the protonolysis reaction SiBr3OH(g) + H2O(g) → SiBr2(OH)2(g) + HBr(g) was studied in ωB97X-D3(BJ), where its Si-Br distance (reacting bond in the first reactant) equals 2.17 Å, its Si-Br Mayer bond order (reacting bond in the first reactant) equals 1.25, its Hirshfeld charge on the Si in the first reactant equals 0.34 e, its H-O distance (reacting bond in the second reactant) equals 0.96 Å and its H-O Mayer bond order (reacting bond in the second reactant) equals 1.00.

Within ωB97X-D3(BJ), the reactant complex (RC) for the ligand-exchange reaction TaBr5 + SiH(CH3)3 → TaHBr4 + SiBr(CH3)3 in the gas phase (singlet) is found to have a Si-Br distance (bond that the reaction forms) of 3.72 Å and a Si-Br Mayer bond order (bond that the reaction forms) of 0.00.

Within ωB97X-D3(BJ), the transition state of the gas-phase ligand exchange ScBr3 + SiH2Cl2 → ScHBr2 + SiHBrCl2 (singlet path, step 1 of 2) is found to have a Si-Br distance (bond that the reaction forms) of 2.49 Å and a Si-Br Mayer bond order (bond that the reaction forms) of 0.68.

the gas-phase protolysis SiBr3I + HI → SiBr2I2 + HBr was studied in ωB97X-D3(BJ), where its Si-Br distance (reacting bond in the first reactant) equals 2.18 Å, its Si-Br Mayer bond order (reacting bond in the first reactant) equals 1.25, its Hirshfeld charge on the Si in the first reactant equals 0.23 e, its H-I distance (reacting bond in the second reactant) equals 1.61 Å and its H-I Mayer bond order (reacting bond in the second reactant) equals 0.99.

Within ωB97X-D3(BJ), the product complex of the gas-phase ligand exchange MoH(O)2Br + SiH4 → MoH2(O)2 + SiH3Br (singlet) is found to have a Si-Br distance (bond that the reaction forms) of 2.26 Å and a Si-Br Mayer bond order (bond that the reaction forms) of 0.96.

the ligand redistribution SiBr4(g) + SiCl4(g) → SiBr3Cl(g) + SiBrCl3(g) was studied in ωB97X-D3(BJ), where its Si-Br distance (reacting bond in the first reactant) equals 2.18 Å, its Si-Br Mayer bond order (reacting bond in the first reactant) equals 1.26, its Hirshfeld charge on the Si in the first reactant equals 0.25 e, its Si-Cl distance (reacting bond in the second reactant) equals 2.02 Å, its Si-Cl Mayer bond order (reacting bond in the second reactant) equals 1.25 and its Hirshfeld charge on the Si in the second reactant equals 0.34 e.

Within ωB97X-D3(BJ), the ligand redistribution SiBr4(g) + SiH(CH3)3(g) → SiHBr3(g) + SiBr(CH3)3(g) is found to have a Si-Br distance (reacting bond in the first reactant) of 2.18 Å, a Si-Br Mayer bond order (reacting bond in the first reactant) of 1.26, a Hirshfeld charge on the Si in the first reactant of 0.25 e, a Si-H distance (reacting bond in the second reactant) of 1.49 Å, a Si-H Mayer bond order (reacting bond in the second reactant) of 0.94 and a Hirshfeld charge on the Si in the second reactant of 0.36 e.